Q: What does LAK on r2SCAN geometries give for the metal atom (of those within 4 Å) whose 1s level changes most at interstitial H (charge +1) in amorphous Ga-Zn oxide (Ga:Zn = 1:2) (remark: such values missed their lab check; a learned potential made the glass; most sites include a lasting rearrangement of the glass)?
A: The absolute ⁷¹Ga C_Q (mean of 5 sites where that metal is Ga) is 14.1 MHz, the smallest absolute ⁷¹Ga NQCC (C_Q) across 5 sites where that atom is Ga is 9.2 MHz, the maximum absolute ⁷¹Ga quadrupolar coupling constant C_Q among 5 sites where that atom is Ga is 21.8 MHz and the 1σ spread in the absolute ⁷¹Ga quadrupole coupling constant C_Q across 5 sites where the atom is Ga is 5.6 MHz.

Q: What does r2SCAN give for an O atom (bonded to 2 In and 1 Zn; 3.62 Å from the defect) at an O vacancy holding two H (charge +2; as one H on metal and a hydroxyl; the missing O was bonded to 2 In and 1 Zn; nearest metals In at 2.0 Å, In at 2.3 Å, Zn at 2.7 Å, Ga at 3.4 Å and Ga at 3.6 Å) in a-InGaZnO4 (remark: such values missed their lab check; a learned potential made the glass; the structure isn't a minimum in HSE06)?
A: The ¹⁷O quadrupolar coupling constant C_Q is 5.57 MHz and the asymmetry parameter η of the electric field gradient tensor is 0.28.

Q: What does LDA + Kubo-Greenwood on PBEsol geometries give for randomly placed Al vacancies in ruthenium aluminide (Pm-3m, No. 221) (2.8 per 100 lattice sites, or 6% of the Al sites, atoms at rest, averaged over directions) (remark: not checked against measurements; run without spin, though such a defect may be magnetic)?
A: The ρ_res is 16.6 μΩ cm and the concentration-normalised residual resistivity of the defects is 5.9 μΩ cm per % of sites.

Task: estimate the RPBE result for N at the [1-10]-tilt Σ3 (112) coherent twin boundary in body-centered cubic Mo (1.37 solute atoms per nm²) (remark: the same calculation in r2SCAN missed its lab check).
Answer: minimum segregation energy over all sites, relative to the most stable bulk Mo site (negative if bound) -1.34 eV

Task: estimate the optB88-vdW//rev-vdW-DF2 result for WCl5 (C2/m) (remark: not checked against measurements; open d shells are described poorly without a U).
Answer: heat of formation at 298 K from solid tungsten and Cl2 gas at 1 bar, with harmonic phonons -1.075 eV per atom

Task: estimate the RPBE//rev-vdW-DF2 result for the elementary step C2H6* → 2CH3* on the Ru(10-11) surface (remark: only an estimate, as no saddle converged; the reactant is unbound in this method, so this means little).
Answer: intrinsic activation energy of the surface step, from the adsorbed reactant 2.08 eV

Q: What does B2GP-PLYP-D3(BJ)//ωB97X-D3(BJ) give for gaseous CoCl(CO)3 (name: tricarbonylchlorocobalt) (remark: a ground state's spin is unsure)?
A: The singlet energy relative to the triplet (without ZPE) is -0.07 eV.

Q: What does CCSD(T)//ωB97X-D3(BJ) give for the gas-phase dissociative ionization e⁻ + HNMe2 → NHMe + CH3⁺ + 2 e⁻ (parent molecule: dimethylamine)?
A: The Eth (thermochemical, 0 K) is 13.22 eV.

Q: What does r2SCAN+rVV10 give for the reaction SiH4(g) → SiH3* + H* (dissociative adsorption) at the two atoms of one dimer (bare Ge and bare Ge) on clean Si(001)-2x1 surface whose first and second atomic layers are Ge (2.36 nm² cell) (remark: this method missed its lab check on barriers)?
A: The activation energy from the adsorbed state is 0.62 eV, the transition state energy with respect to the isolated reactants is 0.28 eV, the reverse barrier is 1.81 eV and the overall barrier height, largest energy difference between any state and a later, higher one is 0.62 eV.

Task: estimate the rev-vdW-DF2 result for an ordered monolayer of the alkene C12H7F17 (Si-H* + R-CH=CH2 → Si-CH2CH2R*, R = 1H,1H,2H,2H-perfluorodecyl) on Si(111), with one H on each top Si atom (2.61 molecules per nm², 1 per cell) (remark: this kind of calculation missed its lab check; such changes were mostly too negative).
Answer: ΔΦ (vacuum level shift, no band bending) 0.52 eV

Task: estimate the r2SCAN-D4//ωB97X-D3(BJ) result for the gas-phase dissociation Mo(EtCp)(NO) → Mo(NO) + EtCp (remark: not checked against measurements; a ground state's spin is unsure).
Answer: bond cleavage energy at 0 K 3.39 eV

Task: estimate the r2SCAN-D4//ωB97X-D3(BJ) result for gaseous TiI2⁻ (quartet, anion of: titanium diiodide) (remark: a ground state's spin is unsure).
Answer: electronic energy of the doublet relative to the quartet 0.43 eV